r2SCAN gives Mn-decorated Σ3 (112)[1$\bar{1}$0] coherent twin boundary of bcc Mo (substitutional at Mo site, 2.74 solute atoms/nm²) a minimum Mn-Mo distance of 2.68 Å, a q$_{Bader}$(Mn solute) of 0.24 e and an extra boundary-normal displacement of the grains compared with the clean boundary (positive = expansion) of -0.05 Å.